Calculations on In2GaP3 (P3m1) (-0.75% biaxial strain in the (0001) plane) with PBEsol+D3(BJ) yield an energy relative to the unstrained cell of 1.425 meV/atom and a mean in-plane stress, positive in tension of -1.187 GPa.
Calculations on Ga3NAs2 (Pmm2) with MACE-MPA-0 (machine-learned potential) yield a volume of 19.3 Å³ per atom.
With GGA-PBEsol, we obtain for L12 ZrPt3 (+1.5% equibiaxial strain in (001)) a lowest optical phonon at the zone centre (negative if imaginary) of 105.3 cm⁻¹.
With PET-OMAD-S (machine-learned potential), we obtain for MgHg2Te3 (Cmc21) a volume of 34.2 Å³ per atom.
With SCAN+rVV10, we obtain for PdNO2F6 (Cmmm) (at a pressure of 1.5 GPa) a density of states within about 0.2 eV of the Fermi level of 0.464 states/eV per atom, a spin polarisation near the Fermi level of -91.57 % and a largest spin moment on one atom of 0.360 μB.
With r²SCAN, we obtain for Sc2InYN4 (P2/m) (remark: without LO-TO splitting) a highest zone-center phonon of 626 cm⁻¹.
Calculations on NbVPd2 (P4/mmm) with optB88-vdW yield a volume of 15.3 Å³ per atom.
Calculations on K3Au3P2 (R-3m) with PBEsol+D3(BJ) yield a calculated band gap of 0.65 eV.